First-principles data

At the GGA-PBEsol level, Ca2Al3InO8 (space group Pm) shows a ΔHf of -2.79 eV atom⁻¹. At the GGA-PBEsol level, Al3Cu2Ni (space group Imma) shows a ΔHf of -0.29 eV atom⁻¹. According to MACE-MPA-0 (machine-learned potential), Ca2CuAl3 (space group R-3m) has a ΔHf of -0.31 eV atom⁻¹. At the r²SCAN level, Sr2PbGe3Sb3As (space group Cm) shows a ΔHf of -0.39 eV atom⁻¹. At the vdW-DF2 level, ordered W0.6Mo0.4C (space group P-6m2) shows a ΔHf of -0.14 eV atom⁻¹. According to LDA, In3AlP3Sb (space group Cm) (remark: doubtful: it includes the strain energy of another functional's geometry) has a ΔHf of -0.20 eV atom⁻¹. At the r²SCAN level, Hg4S2SeTe (space group R3m) shows a ΔHf of -0.20 eV atom⁻¹. According to PET-OMat-S (machine-learned potential), Zr2GeN (space group P6_3/mmc) has a ΔHf of -1.23 eV atom⁻¹. At the vdW-DF3-opt1 level, Y3ZrTi2N6 (space group C2/m) shows a ΔHf of -1.95 eV atom⁻¹. At the revTPSS level, zinc metagermanate (space group Amm2) shows a ΔHf of -1.46 eV atom⁻¹. According to GGA-PBEsol, Sn2Si3C4Ge (space group P3m1) has a ΔHf of 0.46 eV atom⁻¹. At the OFR2 level, Hf2Ge (space group I4/mcm) shows a ΔHf of -0.69 eV atom⁻¹. According to rev-vdW-DF2, Y2RuNi (space group P4/mmm) has a ΔHf of -0.41 eV atom⁻¹. At the MACE-MPA-0 (machine-learned potential) level, Ca2Co3Au (space group R-3m) shows a ΔHf of -0.07 eV atom⁻¹. According to r²SCAN, ZnSe (space group P6222) (remark: doubtful: it includes the strain energy of another functional's geometry) has a ΔHf of -0.68 eV atom⁻¹. Measurements on ZnSe (F-43m) find a formation enthalpy of -163.2 kJ/mol (298 K). At the MACE-MPA-0 (machine-learned potential) level, SrPt2SiAl (space group I-4m2) shows a ΔHf of -0.93 eV atom⁻¹. According to rev-vdW-DF2, Hf6Al3CN2 (space group C2/m) (remark: doubtful: it includes the strain energy of another functional's geometry) has a ΔHf of -1.02 eV atom⁻¹. According to r²SCAN, PtAl4Sn (space group P4/mmm) has a ΔHf of -0.42 eV atom⁻¹. At the r2SCAN+D3(BJ)-ATM level, Ba2SrSO6 (space group Fm-3m) shows a ΔHf of -2.43 eV atom⁻¹. According to PBEsol+D3, AlPS2Se2 (space group P1) (remark: doubtful: it includes the strain energy of another functional's geometry) has a ΔHf of -0.50 eV atom⁻¹. At the r2SCAN-L level, AuGaTe2 (space group P1) (remark: doubtful: it relaxed to a cell whose proportions differ from the given one's by over 8%) shows a ΔHf of -0.22 eV atom⁻¹. At the HSE level, CuSiAsSe (space group R3m) shows a ΔHf of -0.27 eV atom⁻¹. According to PET-OMat-S (machine-learned potential), HgSb2S2Cl2 (space group C2/m) (remark: doubtful: it relaxed to a cell whose proportions differ from the given one's by over 8%) has a ΔHf of -0.53 eV atom⁻¹. At the r²SCAN level, In2NSb (space group Pmc2_1) shows a ΔHf of 0.07 eV atom⁻¹. According to rev-vdW-DF2, TaSiAs (space group P4/nmm) has a ΔHf of -0.48 eV atom⁻¹. According to GGA-PBEsol, KNaAl2Po3Te (space group C2) has a ΔHf of -0.54 eV atom⁻¹. At the GGA-PBEsol level, InGa3Sb2As2 (space group R3m) shows a ΔHf of -0.17 eV atom⁻¹. At the HSE level, AgSnSb (space group F-43m) (remark: doubtful: it includes the strain energy of another functional's geometry) shows a ΔHf of 0.10 eV atom⁻¹. According to GGA-PBEsol, PbB2SnO6 (space group R-3) has a ΔHf of -2.02 eV atom⁻¹. At the BEEF-vdW level, BeAg2SiS4 (space group I-42m) shows a ΔHf of -0.54 eV atom⁻¹. According to optB88-vdW, BaCaAg2Zn2 (space group P-3m1) has a ΔHf of -0.35 eV atom⁻¹. According to r²SCAN, CdMgZnS3 (space group Cc) has a ΔHf of -1.15 eV atom⁻¹.